Calculated properties

[rev-vdW-DF2] the reaction BHBr* → BH* + Br* on Mo(110) (remark: not checked against measurements): energy of reaction with all species adsorbed separately = -0.93 eV
[r²SCAN+rVV10//rev-vdW-DF2] surface reaction NHNH_ads → NHN_ads + H_ads on single-crystal Ru(10-15) (remark: not checked against measurements): energy of reaction with all species adsorbed separately = -0.52 eV